rutile VO2 (space group P42/mnm) | HSE03 | calculated band gap 0.00 eV; vs experiment: VO2 (phase not stated): optical gap = 0.6 eV (threshold of d-d transitions, semiconducting phase, optical absorption)
ordered AlP0.4As0.6 (space group #160) | hybrid DFT (HSE06) | calculated band gap 2.01 eV
ordered AlP0.75Sb0.25 (space group #8) | RPBE+D3(BJ) | calculated band gap 0.85 eV
KZn2Ga2 (space group #129), (100) facet, 8.9 Å slab | DFT (PBE) | calculated band gap 0.00 eV